Computed values

We ran rev-vdW-DF2 on Ru–C2H4 bond cleavage in adsorbed Ru(C2H4), giving Ru* + C2H4*, on Ru(10-15) (remark: this method missed its lab check; no saddle was found on the path) and found that its energy of the proposed path's top above the adsorbed reactant is 0.21 eV. We ran optB88-vdW//rev-vdW-DF2 on the reaction Mo(CH2CHCH2)Cp(CO)2* → MoCp(CO)2* + CH2CHCH2* on Mo(110) precovered with 1.7 (Cp) per nm² (in-plane cell area 1.75 nm²) (remark: the same calculation in rev-vdW-DF2 missed its lab check on clean surfaces' barriers; an adsorbed state may be short-lived; no saddle, as the path falls straight to the products) and found that its energy of the proposed path's top above the adsorbed reactant is 0.01 eV.